- AuMg3Ca2 (R-3m): optPBE-vdW (remark: doubtful) average DOS within approximately ±0.2 eV of the Fermi level 0.679 states/eV per atom
- ScSb2 (I4/mcm): LDA+SOC average DOS within approximately ±0.2 eV of the Fermi level 0.727 states/eV per atom
- Al3NiCoRu (P4mm), +2% equibiaxial strain in (001), other strain components zero: hybrid DFT (HSE06) average DOS within approximately ±0.2 eV of the Fermi level 0.199 states/eV per atom, E_strained − E_unstrained 13.39 meV per atom, average in-plane normal stress (+ tensile, − compressive) 8.520 GPa
- AlGaNSb (P-4m2): vdW-DF3-opt1 average DOS within approximately ±0.2 eV of the Fermi level 0.343 states/eV per atom
- NiN (F-43m): LDA (VWN) average DOS within approximately ±0.2 eV of the Fermi level 0.895 states/eV per atom, mean Fermi velocity ⟨vF⟩ 4.881 10⁵ m/s
- CaSrGaSi (Amm2): DFT-PBEsol average DOS within approximately ±0.2 eV of the Fermi level 0.385 states/eV per atom, Hill shear modulus 30.51 GPa, polycrystalline Young's modulus (Hill) 73.93 GPa, Drude ħω_p (rms average over x, y and z) 2.304 eV, direction-averaged resistivity scaling figure of merit (ρ0λ) 37.14 10⁻¹⁶ Ω m², Voigt-Reuss-Hill Poisson ratio ν_VRH 0.211
- W2B (tungsten hemiboride) (I4/mcm), +0.75% biaxial strain parallel to (110): OFR2 average DOS within approximately ±0.2 eV of the Fermi level 0.559 states/eV per atom, E_strained − E_unstrained 2.378 meV per atom, average in-plane normal stress (+ tensile, − compressive) 4.519 GPa
- Pd3In2 (P-3m1): r²SCAN+SOC average DOS within approximately ±0.2 eV of the Fermi level 0.448 states/eV per atom
- CaYAu2Ge2 (P-3m1): SG4 average DOS within approximately ±0.2 eV of the Fermi level 0.480 states/eV per atom
- ZnPt2Ba2 (Immm): DFT (r2SCAN) average DOS within approximately ±0.2 eV of the Fermi level 0.570 states/eV per atom, Drude ħω_p (rms average over x, y and z) 4.145 eV, direction-averaged resistivity scaling figure of merit (ρ0λ) 16.43 10⁻¹⁶ Ω m²
- ZnNi2Ge (Fm-3m): HSEsol average DOS within approximately ±0.2 eV of the Fermi level 0.320 states/eV per atom, mean Fermi velocity ⟨vF⟩ 9.536 10⁵ m/s
- rock-salt SnAs (Fm-3m): SCAN average DOS within approximately ±0.2 eV of the Fermi level 0.294 states/eV per atom, mean Fermi velocity ⟨vF⟩ 15.94 10⁵ m/s